Calculated properties

With r2SCAN+rVV10, we obtain for P21/c Hf$_{0.5}$Zr$_{0.5}$O$_{2}$ co-doped with 6.25% Y on the cation sublattice and 3.12% Cl on the anion sublattice (fully relaxed, single Hf$_{15}$Zr$_{15}$Y$_{2}$O$_{62}$Cl$_{2}$ SQS) a mean Born effective charge of Y of 3.96 e, a mean Born effective charge of Hf of 5.16 e, a mean Born effective charge of Zr of 5.23 e, a mean Born effective charge of O of -2.60 e and a mean Born effective charge of Cl of -1.20 e.
Calculations on Y,V-codoped polar orthorhombic Hf$_{0.5}$Zr$_{0.5}$O$_{2}$ (Pca2₁) with 9.38% Y and 9.38% V on the cation sites (fully relaxed, single Hf$_{13}$Zr$_{13}$Y$_{3}$V$_{3}$O$_{64}$ SQS) with r2SCAN+rVV10 (remark: the polar phase is strongly distorted) yield a mean Born effective charge of Y of 4.05 e, a mean Born effective charge of Hf of 5.32 e, a mean Born effective charge of Zr of 5.38 e, a mean Born effective charge of V of 5.46 e and a mean Born effective charge of O of -2.62 e.